DFT results

We ran r2SCAN+DMFT at 600 K, paramagnetic, with an assumed rate for phonons on NiAlO2 (space group C2/m) (double counting: following, bands: r2scan, kelvin: 600) and found that its ρ_DMFT(600 K) is 222 μΩ-cm.
When NaAgZn4Sc2O8 (space group R-3m) is calculated with PBEsol, the crystal density is 5.20 g cm⁻³ and the formation energy with respect to competing phases is 10 meV/atom.
We ran r2SCAN+rVV10 on the (110) facet of ordered Zr0.75Ti0.25O2 (space group I-42m) and found that its surface energy is 1.82 J/m^2.
We ran Boltzmann equation in PET-OMat, on a structure that the potential relaxed and DFT didn't on MgNiO2 (space group P4/mmm) (temperature: 300) and found that its mean ratio of phonon linewidth to phonon frequency at 300 K from the Boltzmann equation with MLIP force constants is 1.57 %, its off-diagonal share of the lattice thermal conductivity at 300 K in an MLIP-based BTE calculation is 0.98 %, its relative contribution of four-phonon processes to the scattering of heat-carrying modes at 300 K, from the Boltzmann transport equation with a machine-learned potential is 8.2 % and its phonon MFP at 50% of cumulative κ_L at 300 K from the Boltzmann transport equation with an MLIP is 226.7 nm.